Calculated properties

| crystal | system | theory | remark | ΔBE(Ru 3d5/2) vs. the substrate peak [eV] |
|---|---|---|---|---|
| bare RuAl(110) | surface Ru atom (bonded to 6 Al and 4 Ru, and to Cl of the adsorbate; level with the adsorbate-free surface's top heavy atom; one of 2 alike) beside reacted ClF3 (split into Cl (on Al and Ru), F (on Al and Ru) and 2 × F (on Al)), coverage 1.00 per nm² | PBEsol ΔSCF on r²SCAN+rVV10 geometries | its lab check passed, but had no case like this; other products may be lower | -0.11 |